Computed values

Q: What does r²SCAN+rVV10 give for the band of the antisymmetric C-H stretch of CH3 bonded to Si (4 modes per cell) at the reacting site after the step O-H* + SiMe3(OEt) → O-SiMe2(OEt)* + CH4 on Q³ α-cristobalite SiO2(101) surface (4.9 SiOH nm⁻²) (cell area 1.6 nm²) (remark: such values missed their lab check in r2SCAN+rVV10; the product may have lower forms)?
A: The harmonic wavenumber of the band's lowest mode is 3098 cm-1 and the harmonic wavenumber of the band's highest mode is 3104 cm-1.